Calculations on N incorporated on the O sublattice neighboring Nb incorporated on the Zr sublattice in baddeleyite (ZrO2) (net charge -1, electron spin 1/2, host O site with 4 bonds to Zr averaging 2.21 Å, symmetry close to C1) with r2SCAN on HSE06 geometries yield a total nitrogen spin population of 0.01 electrons, a total niobium spin population of 0.73 electrons, a total oxygen spin population of 0.17 electrons and a total zirconium spin population of 0.10 electrons. Calculations on O incorporated on the N sublattice neighboring Si on the N site in beta-Si3N4 (S = 1/2 center of charge -1 and roughly C1 symmetry, on one N site coordinated by 3 Si at 1.74 Å on average and another by 3 Si at 1.74 Å on average) with r2SCAN on HSE06 geometries yield a total nitrogen spin population of 0.20 electrons, a total oxygen spin population of 0.07 electrons and a total silicon spin population of 0.73 electrons. Calculations on N incorporated on the O sublattice neighboring N incorporated on the O sublattice in cubic Y2O3 (defect charge +1, electron spin 1/2, point symmetry ~C2) with PBEsol on HSE06 geometries yield a total nitrogen spin population of 0.85 electrons, a total oxygen spin population of 0.04 electrons and a total yttrium spin population of 0.11 electrons.